Simulation summary

Within harmonic transition-state theory on optB88-vdW//rev-vdW-DF2, the elementary step *Al(CH3)3 + *RhCl(CO)2 → *Al(CH3)3Cl + *Rh(CO)2 on the Rh(100) surface (remark: the same calculation in rev-vdW-DF2 missed its lab check on barriers; DFT didn't follow the whole path) is found to have a common logarithm of the rate constant of the forward reaction in s⁻¹ per site, at 200 °C and unit coverages of 7.3, a common logarithm of the rate constant of the forward reaction in s⁻¹ per site, at 300 °C and unit coverages of 8.8, a common logarithm of the rate constant of the forward reaction in s⁻¹ per site, at 400 °C and unit coverages of 9.8 and a 300 °C reverse rate constant per site at unit coverages, log10(k/s⁻¹) of 13.1.
the surface step SiH4* + Cl* → SiH3* + HCl* on an Ir(111) slab carrying 7.8 preadsorbed Cl atoms per nm² (supercell area of 1.03 nm²) was studied in harmonic transition-state theory on RPBE//rev-vdW-DF2 (remark: a pose with a barely broken bond is lower; an adsorbed state may be short-lived; only a state on top of the layer, and a chemisorbed one may have been missed; it may split as it lands; the search may have missed a lower arrangement of the layer; only an estimate, as no saddle converged), where its common logarithm of the rate constant of the forward reaction in s⁻¹ per site, at 200 °C and unit coverages equals 8.7, its common logarithm of the rate constant of the forward reaction in s⁻¹ per site, at 300 °C and unit coverages equals 8.8 and its common logarithm of the rate constant of the forward reaction in s⁻¹ per site, at 400 °C and unit coverages equals 8.9.
the decomposition of surface-bound RuCl2(CO)3 to surface-bound RuCl(CO)3 and Cl on Ru(0001) with 3.9 coadsorbed CH3 per nm² (supercell area of 1.02 nm²) was studied in harmonic transition-state theory on rev-vdW-DF2 (remark: this method missed its lab check on clean surfaces' barriers; it may split as it lands; may be too fast, as any rise to the separated fragments isn't counted), where its base-10 logarithm of the forward reaction rate constant in s⁻¹ at 200 °C equals 11.4, its base-10 logarithm of the forward reaction rate constant in s⁻¹ at 300 °C equals 11.5 and its base-10 logarithm of the forward reaction rate constant in s⁻¹ at 400 °C equals 11.6.